First-principles data

compound	symmetry	system	functional	minimum optical phonon frequency ω_min at the Γ point (imaginary modes negative) [cm-1]
LaLuO2S	P3m1	ε_biax = -0.75% in the (0001) plane	PBE	42.83